{"compound": "bare (0001)-oriented β-Si3N4 surface", "system": "band of the C-H stretch of CH3 bonded to C (the 3rd highest in wavenumber of 3 such; one mode per cell) at the reacting site after the step Hf(NEtMe)4 → Hf(NEtMe)3* + NEtMe*, cell area 1.5 nm²", "method": "r²SCAN+rVV10", "remark": "such values missed their lab check in r2SCAN+rVV10; the product may have lower forms", "harmonic wavenumber [cm-1]": 2906, "anharmonic wavenumber (Morse estimate) [cm-1]": 2777, "harmonic wavenumber with D in place of H [cm-1]": 2108}